Simulation summary

NiAs-type PtSb, (112̄0) in-plane biaxial strain of +2% / DFT-PBE (remark: without LO-TO splitting) / highest Γ-point phonon frequency: 156 1/cm
MoSiC₂ (R3m) / DFT-PBEsol (remark: without LO-TO splitting) / highest Γ-point phonon frequency: 778 1/cm
TaVN₂ (P6̄) / PET-OMat-S (machine-learned potential) (remark: without LO-TO splitting) / highest Γ-point phonon frequency: 693 1/cm
CoIrSi₄ (P4/mmm) / MACE-MPA-0 (machine-learned potential) (remark: without LO-TO splitting) / highest Γ-point phonon frequency: 356 1/cm
Cd2SSe (P3m1), -4.5% biaxial strain in the (0001) plane / Stillinger-Weber (force field) (remark: without LO-TO splitting) / highest Γ-point phonon frequency: 382 1/cm
BaPbO₂ (R3̄m) / PBE+D3(BJ) (remark: without LO-TO splitting) / highest Γ-point phonon frequency: 492 1/cm
GeSnS2Se2, sheet, +2.4% biaxial strain in its plane / DFT-r2SCAN (remark: without LO-TO splitting) / highest Γ-point phonon frequency: 334 1/cm
Si₈C₃Ge₅ (Pm) / GFN1-xTB (tight binding) (remark: without LO-TO splitting) / highest Γ-point phonon frequency: 727 1/cm
Zn2SeTe (R3m) / DFT-PBEsol (remark: without LO-TO splitting) / highest Γ-point phonon frequency: 214 1/cm
CdZnS₂ (P3m1), lattice parameters set to CdZnSe₂ values / DFT-PBEsol (remark: without LO-TO splitting) / highest Γ-point phonon frequency: 263 1/cm
In₂Ga₃AlN₆ (P3m1) / DFT-r2SCAN (remark: without LO-TO splitting) / highest Γ-point phonon frequency: 801 1/cm
rock-salt tin selenide (Fm3̄m), (001) in-plane biaxial strain of +1.6% / DFT (LDA) (remark: without LO-TO splitting) / highest Γ-point phonon frequency: 40 1/cm
GaAl₃N₄ (P4̄3m) / DFT-PBE (remark: without LO-TO splitting) / highest Γ-point phonon frequency: 692 1/cm
Zr3Ta3Ga4 (Amm2) / PET-OMat-S (machine-learned potential) (remark: without LO-TO splitting) / highest Γ-point phonon frequency: 275 1/cm
rock-salt lanthanum arsenide, (001) in-plane biaxial strain of +4.5% / DFT-PBE (remark: without LO-TO splitting) / highest Γ-point phonon frequency: 144 1/cm
Li2MnN2 (P-3m1) / DFT-PBEsol (remark: without LO-TO splitting) / highest Γ-point phonon frequency: 675 1/cm